Calculated properties

Q: What does PBEsol on HSE06 geometries give for Si-site Pd (PdSi) in 4H-SiC (4H polytype, charge +1, spin 1/2, on the hexagonal site of Si, about C3v symmetry, nucleus: Si with 4 C at 1.88 to 1.89 Å, 4.63 Å from the atom with the most spin, mean of 3 alike)?
A: The ∫(ρ↑ − ρ↓) dV over the atom's Voronoi cell is 0.004 electrons.

Task: estimate the HSE06 hybrid DFT result for a Cl–Hf defect pair (ClO–HfZr) in monoclinic ZrO2 (charge 0, spin 1/2, on the O site with 3 Zr at a mean 2.09 Å, about C1 symmetry, nucleus: Zr with 6 O at 2.10 to 2.27 Å and 1 Cl at 2.44 Å, with the most spin).
Answer: ∫(ρ↑ − ρ↓) dV over the atom's Voronoi cell 0.390 electrons, Ns↑ − Ns↓ in the atom's PAW sphere 0.030 electrons and d contribution to the site's PAW-sphere spin magnetisation 0.290 electrons

Task: estimate the r2SCAN on HSE06 geometries result for a substitutional Pd impurity (PdC) in C (space group Fd-3m) (charge -2, spin 1, about C3v symmetry, nucleus: C with 4 C at 1.54 to 1.56 Å, 2.97 Å from the atom with the most spin, mean of 3 alike).
Answer: ∫(ρ↑ − ρ↓) dV over the atom's Voronoi cell 0.017 electrons

Q: What does HSE06 hybrid DFT give for a Mg–P defect pair (MgIn–PIn) in zinc-blende InP (space group F-43m) (charge 0, spin 1/2, about C1 symmetry, nucleus: In with 4 P at 2.55 to 2.60 Å, 6.38 Å from the atom with the most spin)?
A: The ∫(ρ↑ − ρ↓) dV over the atom's Voronoi cell is 0.011 electrons, the Ns↑ − Ns↓ in the atom's PAW sphere is 0.003 electrons, the integrated p spin density inside the atomic PAW sphere is 0.005 electrons and the d contribution to the site's PAW-sphere spin magnetisation is 0.003 electrons.

Q: What does HSE06 hybrid DFT give for Ti-site Pt (PtTi) in tetragonal SrTiO3 (charge -1, spin 1/2, about C1 symmetry, nucleus: Ti with 6 O at 1.79 to 2.03 Å, 3.93 Å from the atom with the most spin) (remark: some of the distortion may be the host's own)?
A: The ∫(ρ↑ − ρ↓) dV over the atom's Voronoi cell is 0.047 electrons, the Ns↑ − Ns↓ in the atom's PAW sphere is 0.003 electrons, the integrated p spin density inside the atomic PAW sphere is 0.004 electrons and the d contribution to the site's PAW-sphere spin magnetisation is 0.050 electrons.

Q: What does PBEsol on HSE06 geometries give for Ga-site Pd (PdGa) in zinc-blende GaAs (charge -1, spin 1, about C3v symmetry, nucleus: As with 4 Ga at 2.45 to 2.47 Å, 6.18 Å from the atom with the most spin, mean of 6 alike) (remark: the ground state is unsure; sensitive to the k-mesh)?
A: The ∫(ρ↑ − ρ↓) dV over the atom's Voronoi cell is 0.035 electrons.

Q: What does DD-PBE0 on HSE06 geometries give for W on Hf's site next to a vacancy of Zr in HfZrO4 (space group Pc) (polar orthorhombic phase, Hf and Zr in alternate (001) planes, charge -3, spin 1/2, about C1 symmetry, nucleus: W with 7 O at 1.77 to 2.50 Å, part of the defect and with the most spin)?
A: The ∫(ρ↑ − ρ↓) dV over the atom's Voronoi cell is 0.757 electrons.

Task: estimate the HSE06 hybrid DFT result for Se on Si's site next to interstitial H in diamond cubic Si (space group Fd-3m) (charge 0, spin 1/2, about C3v symmetry, nucleus: Si with 4 Si at 2.36 Å, 5.86 Å from the atom with the most spin, mean of 6 alike) (remark: the cell is far too small for this state).
Answer: ∫(ρ↑ − ρ↓) dV over the atom's Voronoi cell 0.009 electrons, Ns↑ − Ns↓ in the atom's PAW sphere 0.002 electrons and integrated p spin density inside the atomic PAW sphere 0.001 electrons